DFT results

r2SCAN meta-GGA run on Ba2Ti3SnO9 in Pmm2 finished: calculated least direct gap = 1.57 eV
r2SCAN meta-GGA run on Ba3Mg2Cd3 in P63/mcm finished: density = 4.75 g/cm³, energy above competing phases = 83 meV/atom, cohesive energy = 1.78 eV/atom, states at Fermi level = 0.83 per eV per atom